DFT results

When Nb$_{8}$Ni$_{3}$Ru in C2/m is calculated with PET-OMAD-S (machine-learned potential) (remark: without LO-TO splitting), the highest phonon wavenumber at q = 0 (without LO–TO splitting) is 246 cm^-1.

We ran WC on CaZrN$_{2}$ in R$\bar{3}$m (at a pressure of 12 GPa) (remark: without LO-TO splitting) and found that its highest phonon wavenumber at q = 0 (without LO–TO splitting) is 644 cm^-1.